Calculated properties

formula, space group, functional, result
Co5TaSc2B2, No. 127, r²SCAN, Drude plasma frequency 2.65 eV; RMS Fermi velocity 3.29 ×10⁵ m/s; ρ0 × λ 24.9 ×10⁻¹⁶ Ω m²; lowest plasma frequency ωp 1.54 eV; highest plasma frequency ωp in any direction 4.04 eV; resistivity–mean free path product along the best axis 11.8 ×10⁻¹⁶ Ω m²
YAu6In, Pmm2, r²SCAN, Drude plasma frequency 5.20 eV; RMS Fermi velocity 7.82 ×10⁵ m/s; ρ0 × λ 15.3 ×10⁻¹⁶ Ω m²; lowest plasma frequency ωp 4.98 eV; highest plasma frequency ωp in any direction 5.56 eV; resistivity–mean free path product along the best axis 13.9 ×10⁻¹⁶ Ω m²
W2V4C3As3, No. 15, r²SCAN, Drude plasma frequency 3.94 eV; RMS Fermi velocity 3.68 ×10⁵ m/s; ρ0 × λ 12.4 ×10⁻¹⁶ Ω m²; lowest plasma frequency ωp 3.77 eV; highest plasma frequency ωp in any direction 4.03 eV; resistivity–mean free path product along the best axis 11.3 ×10⁻¹⁶ Ω m²
SnRh2Mg, No. 225, r²SCAN, Drude plasma frequency 4.71 eV; RMS Fermi velocity 5.96 ×10⁵ m/s; ρ0 × λ 16.5 ×10⁻¹⁶ Ω m²
Pt2Sb, No. 12, r²SCAN, Drude plasma frequency 5.40 eV; RMS Fermi velocity 6.56 ×10⁵ m/s; ρ0 × λ 12.3 ×10⁻¹⁶ Ω m²; lowest plasma frequency ωp 3.88 eV; highest plasma frequency ωp in any direction 6.10 eV; resistivity–mean free path product along the best axis 9.87 ×10⁻¹⁶ Ω m²
YZrCu, P4/nmm, r²SCAN, Drude plasma frequency 1.95 eV; RMS Fermi velocity 2.68 ×10⁵ m/s; ρ0 × λ 38.4 ×10⁻¹⁶ Ω m²; lowest plasma frequency ωp 1.64 eV; highest plasma frequency ωp in any direction 2.09 eV; resistivity–mean free path product along the best axis 34.4 ×10⁻¹⁶ Ω m²
Pt2As, No. 12, r²SCAN, Drude plasma frequency 5.15 eV; RMS Fermi velocity 6.08 ×10⁵ m/s; ρ0 × λ 12.5 ×10⁻¹⁶ Ω m²; lowest plasma frequency ωp 4.13 eV; highest plasma frequency ωp in any direction 5.92 eV; resistivity–mean free path product along the best axis 9.78 ×10⁻¹⁶ Ω m²
LaScPd2, R-3m, r²SCAN, Drude plasma frequency 3.89 eV; RMS Fermi velocity 4.17 ×10⁵ m/s; ρ0 × λ 14.3 ×10⁻¹⁶ Ω m²; lowest plasma frequency ωp 3.27 eV; highest plasma frequency ωp in any direction 4.17 eV; resistivity–mean free path product along the best axis 12.7 ×10⁻¹⁶ Ω m²
Co8ZrMg3, No. 160, r²SCAN, Drude plasma frequency 3.68 eV; RMS Fermi velocity 2.79 ×10⁵ m/s; ρ0 × λ 12.7 ×10⁻¹⁶ Ω m²; lowest plasma frequency ωp 3.34 eV; highest plasma frequency ωp in any direction 3.84 eV; resistivity–mean free path product along the best axis 11.5 ×10⁻¹⁶ Ω m²
AgY2Si, No. 38, r²SCAN, Drude plasma frequency 2.56 eV; RMS Fermi velocity 3.57 ×10⁵ m/s; ρ0 × λ 28.6 ×10⁻¹⁶ Ω m²; lowest plasma frequency ωp 1.83 eV; highest plasma frequency ωp in any direction 3.47 eV; resistivity–mean free path product along the best axis 16.8 ×10⁻¹⁶ Ω m²
IrSc2Ge2, No. 127, r²SCAN, Drude plasma frequency 3.37 eV; RMS Fermi velocity 3.78 ×10⁵ m/s; ρ0 × λ 17.0 ×10⁻¹⁶ Ω m²; lowest plasma frequency ωp 3.02 eV; highest plasma frequency ωp in any direction 3.98 eV; resistivity–mean free path product along the best axis 12.1 ×10⁻¹⁶ Ω m²
Hf3ScY2N6, No. 12, r²SCAN, Drude plasma frequency 5.88 eV; RMS Fermi velocity 8.71 ×10⁵ m/s; ρ0 × λ 13.0 ×10⁻¹⁶ Ω m²; lowest plasma frequency ωp 5.57 eV; highest plasma frequency ωp in any direction 6.22 eV; resistivity–mean free path product along the best axis 11.7 ×10⁻¹⁶ Ω m²